First-principles data

Q: What does r2SCAN+rVV10 give for BaSr$_3$Sb$_2$O (I4mm, no. 107) (600 K)?
A: The lattice thermal conductivity is 1.3 W/(m K), the isotopically pure lattice thermal conductivity is 1.3 W/(m K), the lattice thermal conductivity in 100 nm grains is 1.1 W/(m K), the lattice thermal diffusivity is 1.0 mm²/s, the isochoric heat capacity is 1.30 MJ/(m³ K) and the heat capacity weighted anharmonic linewidth percent of frequency is 5.4.

Q: What does r²SCAN give for Zr$_2$Cu$_2$In (P4$_2$/mnm, no. 136) (remark: without LO-TO splitting)?
A: The highest zone-center phonon is 243 cm-1.

Q: What does r²SCAN give for BaUO$_4$ (barium uranate) (Pbcm, no. 57)?
A: The highest phonon frequency is 812 cm-1, the highest longitudinal phonon frequency at gamma is 812 cm-1, the mean phonon frequency is 282 cm-1, the Debye temperature of the mean phonon frequency is 541 K, the widest phonon gap is 62 cm-1 and the zero point energy is 52.4 meV/atom.

Task: estimate the r²SCAN result for YAl$_3$C$_3$ (P6$_3$/mmc, no. 194) (remark: without LO-TO splitting).
Answer: highest zone-center phonon 854 cm-1

Q: What does r2SCAN + SOC give for ReGaSi (P4/nmm, no. 129) (remark: The undoped crystal's own electrons and holes change the coefficient by 10 μV/K or more up to 10¹⁸ per cm³ at 300 K, up to 10¹⁹ at 600 K and up to 10²⁰ at 900 K, and the second set's often at heavier doping and lower temperature too. Those values hang on the gap, and on giving electrons and holes the same relaxation time. HSE06 gives these bands a gap of 0.63 eV)?
A: The undoped Seebeck coefficient with scattering by density of states (300 K) is 375 μV/K, the undoped Seebeck coefficient with scattering by density of states (600 K) is 205 μV/K and the undoped Seebeck coefficient with scattering by density of states (900 K) is 150 μV/K.

Q: What does r2SCAN + SOC give for conduction electrons in Rb$_2$PtAs$_2$ (Cmcm, no. 63) (remark: The undoped crystal's own electrons and holes change the coefficient by 10 μV/K or more up to 10¹⁹ per cm³ at 600 K and up to 10²⁰ at 900 K, and the second set's often at heavier doping and lower temperature too. Those values hang on the gap, and on giving electrons and holes the same relaxation time. r2SCAN usually makes a gap too narrow. HSE06 gives these bands a gap of 1.15 eV)?
A: The Seebeck coefficient at 600 K (doping 1e+18 per cm³) is -214 μV/K, the Seebeck coefficient at 600 K (doping 1e+19 per cm³) is -480 μV/K, the Seebeck coefficient at 600 K (doping 1e+20 per cm³) is -308 μV/K and the Seebeck coefficient at 600 K (doping 1e+21 per cm³) is -116 μV/K.

Q: What does r2SCAN + SOC give for holes in AlZrSbO6 (P42nm)?
A: The highest power factor over relaxation time (300 K) is 5.4 ×10¹⁰ W/(m K² s), the highest power factor over relaxation time (600 K) is 14 ×10¹⁰ W/(m K² s) and the highest power factor over relaxation time (900 K) is 24 ×10¹⁰ W/(m K² s).

Q: What does r2SCAN + SOC give for holes in CuAuIn2Se4 (I-42m) (remark: The undoped crystal's own electrons and holes change the coefficient by 10 μV/K or more up to 10¹⁹ per cm³ at 300 K, up to 10²⁰ at 600 K and up to 10²⁰ at 900 K, and the second set's often at heavier doping and lower temperature too. Those values, of which some even have their sign reversed, hang on the gap, and on giving electrons and holes the same relaxation time. r2SCAN usually makes a gap too narrow. HSE06 gives these bands a gap of 0.22 eV)?
A: The Seebeck coefficient at 900 K (doping 1e+18 per cm³) is -24 μV/K, the Seebeck coefficient at 900 K (doping 1e+19 per cm³) is -2 μV/K, the Seebeck coefficient at 900 K (doping 1e+20 per cm³) is 161 μV/K and the Seebeck coefficient at 900 K (doping 1e+21 per cm³) is 142 μV/K.

Task: estimate the r²SCAN result for Ba3Ga2N4 (Pnna).
Answer: electron Frohlich coupling 1.58, electron polaron binding 62 meV, electron polaron mass 0.54 m_e and mean longitudinal polar phonon 38 meV

Q: What does r2SCAN+U give for MgFeScO$_4$ (Imma, no. 74)?
A: The rms displacement along one axis at 298 K (Mg) is 0.071 Å, the rms displacement along one axis at 298 K (Fe) is 0.062 Å, the rms displacement along one axis at 298 K (Sc) is 0.064 Å and the rms displacement along one axis at 298 K (O) is 0.070 Å.

Q: What does r2SCAN + SOC give for conduction electrons in GaAl$_2$P$_3$ (Cc, no. 9)?
A: The Seebeck coefficient at 300 K (doping 1e+18 per cm³) is -476 μV/K, the Seebeck coefficient at 300 K (doping 1e+19 per cm³) is -282 μV/K, the Seebeck coefficient at 300 K (doping 1e+20 per cm³) is -113 μV/K and the Seebeck coefficient at 300 K (doping 1e+21 per cm³) is -33 μV/K.

Q: What does r2SCAN+U and HSE06 give for Ni$_4$TiGeO$_8$ (F$\bar{4}$3m, no. 216)?
A: The strongest infrared line is 633 cm-1, the strongest infrared line's intensity is 5629 km/mol, the total infrared intensity is 9795 km/mol and the highest polar longitudinal frequency is 784 cm-1.